| crystal | functional | remark | shift in threshold voltage [V] | thickness increment Δt [Å] | energy relative to the crystalline oxide, normalised per cation [eV] |
|---|---|---|---|---|---|
| a-SiO$_2$/(Al,Pa)O$_x$/a-HfO$_2$ (Al:Pa = 50:50 in the interlayer) | r2SCAN meta-GGA | a learned potential made the glass | 0.025 | 2.63 | 0.327 |
| a-SiO$_2$/a-HfO$_2$ interface with NbO_x interlayer | r2SCAN meta-GGA | a learned potential made the glass | -0.194 | 3.38 | -0.007 |